DFT results

Q: What does DD-PBE0 + transition-state theory with r²SCAN prefactors give for H interstitial in amorphous In-Ga-Zn-O (In:Ga:Zn = 1:1:2) (162-atom sample no. 8) (remark: a learned potential made the glass; the activation energy is too high, to judge by measurements)?
A: The log10 of the diffusivity's Arrhenius prefactor in cm²/s (charge +1, 100 to 400 °C) is -1.9.

Q: What does HISS + transition-state theory with r²SCAN prefactors give for oxygen vacancy in amorphous In–Ga–O (In:Ga = 1:5) (180-atom sample no. 3) (remark: a learned potential made the glass; not checked against measurements; corrected for the glass's own relaxation)?
A: The log10 of the diffusivity's Arrhenius prefactor in cm²/s (charge +2, 100 to 400 °C) is -0.8.

Task: estimate the HISS + transition-state theory with r²SCAN prefactors result for a-In2O3 with interstitial H (180-atom sample no. 4) (remark: a learned potential made the glass; the activation energy is too high, to judge by measurements).
Answer: log10 of the diffusivity's Arrhenius prefactor in cm²/s (charge +1, 100 to 400 °C) -1.0